Simulation summary

Q: What does HSE06 hybrid DFT give for CdNiC2O6 in R-3, no. 148 (biaxially strained by -1% in the (0001) plane)?
A: The mean atomic volume is 10 A^3/atom.